Na3Sr3GaP4 [P63mc] was studied in r²SCAN, where its density ρ equals 3.11 g/cc, its energy above the lowest-energy combination of other phases equals -24 meV atom⁻¹ and its E_coh per atom equals 3.23 eV/atom.
NiGeS [Cc] was studied in r²SCAN, where its density ρ equals 5.57 g/cc, its energy above the lowest-energy combination of other phases equals 103 meV atom⁻¹ and its E_coh per atom equals 4.14 eV/atom.
Ba2HgTe [Fm-3m] was studied in PBEsol, where its density ρ equals 7.20 g/cc and its density of states at the Fermi level equals 1.06 per eV per atom.
Within r²SCAN, LaPd2B2C [I4/mmm] is found to have a density ρ of 7.93 g/cc, an energy above the lowest-energy combination of other phases of 29 meV atom⁻¹, an E_coh per atom of 5.93 eV/atom and a density of states at the Fermi level of 0.32 per eV per atom.
Within optB86b-vdW, PtBr₂F [Immm] is found to have a density ρ of 6.97 g/cc, an energy above the lowest-energy combination of other phases of 67 meV atom⁻¹ and a density of states at the Fermi level of 0.33 per eV per atom.
Ti₄RhC₃ [R-3m] was studied in r²SCAN, where its density ρ equals 5.99 g/cc, its energy above the lowest-energy combination of other phases equals 34 meV atom⁻¹, its E_coh per atom equals 6.80 eV/atom and its density of states at the Fermi level equals 0.23 per eV per atom.
Within r²SCAN, MgBC [P-6m2] is found to have a density ρ of 3.01 g/cc, an energy above the lowest-energy combination of other phases of 181 meV atom⁻¹, an E_coh per atom of 5.18 eV/atom and a density of states at the Fermi level of 0.16 per eV per atom.
Within r²SCAN, LiTi₂S₄ [C2/m] is found to have a density ρ of 3.04 g/cc, an energy above the lowest-energy combination of other phases of -6 meV atom⁻¹, an E_coh per atom of 4.86 eV/atom and a density of states at the Fermi level of 0.44 per eV per atom.
TlAlO₂ [I-42d] was studied in r²SCAN+rVV10, where its density ρ equals 7.31 g/cc, its energy above the lowest-energy combination of other phases equals 19 meV atom⁻¹ and its E_coh per atom equals 5.29 eV/atom.
LaZnSn [P-6m2] was studied in r²SCAN, where its density ρ equals 6.76 g/cc and its density of states at the Fermi level equals 0.47 per eV per atom.
CaZnAsH [P4/nmm] was studied in r²SCAN, where its density ρ equals 4.47 g/cc, its energy above the lowest-energy combination of other phases equals 65 meV atom⁻¹ and its E_coh per atom equals 2.94 eV/atom.
perovskite HgMnO₃ was studied in r²SCAN+U, where its density ρ equals 9.39 g/cc and its energy above the lowest-energy combination of other phases equals 134 meV atom⁻¹.
Within r²SCAN+rVV10, InGaSeS [P-6m2] is found to have a density ρ of 4.81 g/cc, an energy above the lowest-energy combination of other phases of 34 meV atom⁻¹ and an E_coh per atom of 3.54 eV/atom.
Ge₂(OH)Br·H₂O [Cm] was studied in r²SCAN+rVV10, where its density ρ equals 3.43 g/cc, its energy above the lowest-energy combination of other phases equals 92 meV atom⁻¹ and its E_coh per atom equals 3.59 eV/atom.
Within r²SCAN+D4, GaOF [P4₁2₁2] is found to have a density ρ of 5.31 g/cc.
ZrReSi [P-62m] was studied in PBE, where its density ρ equals 10.45 g/cc, its E_coh per atom equals 6.97 eV/atom and its density of states at the Fermi level equals 0.27 per eV per atom.
chalcopyrite CuBSe₂ was studied in r²SCAN+rVV10, where its density ρ equals 5.77 g/cc, its energy above the lowest-energy combination of other phases equals 33 meV atom⁻¹ and its E_coh per atom equals 4.15 eV/atom.
Th3Al2Si3H [P-62m] was studied in r²SCAN, where its density ρ equals 7.33 g/cc, its energy above the lowest-energy combination of other phases equals -18 meV atom⁻¹, its E_coh per atom equals 5.24 eV/atom and its density of states at the Fermi level equals 0.59 per eV per atom.
Within r²SCAN, CaOsAsF [P4/nmm] is found to have a density ρ of 8.10 g/cc, an energy above the lowest-energy combination of other phases of 98 meV atom⁻¹, an E_coh per atom of 5.36 eV/atom and a density of states at the Fermi level of 0.22 per eV per atom.
K₂Al₂As₂O₇ [R-3m] was studied in r²SCAN+rVV10, where its density ρ equals 3.07 g/cc, its energy above the lowest-energy combination of other phases equals 28 meV atom⁻¹ and its E_coh per atom equals 5.06 eV/atom.
Within r²SCAN, CaBe₂P₂ [P-3m1] is found to have a density ρ of 2.49 g/cc, an energy above the lowest-energy combination of other phases of -120 meV atom⁻¹ and an E_coh per atom of 4.15 eV/atom.
NaLi₄ReO₆ [C2] was studied in r²SCAN, where its density ρ equals 4.93 g/cc, its energy above the lowest-energy combination of other phases equals 40 meV atom⁻¹ and its E_coh per atom equals 4.72 eV/atom.
Within PBEsol, KHg₂ [P6₃/mmc] is found to have a density ρ of 8.53 g/cc and a density of states at the Fermi level of 0.48 per eV per atom. In the lab, KHg2 (α, KHg2 type, orthorhombic, Imma) shows a density of 7.95 g/cm³.
TlSbS₂ [R-3m] was studied in PBE, where its density ρ equals 6.10 g/cc, its energy above the lowest-energy combination of other phases equals 19 meV atom⁻¹ and its E_coh per atom equals 3.03 eV/atom. In the lab, TlSbS2 (weissbergite, P-1) shows a density of 5.79 g/cm³.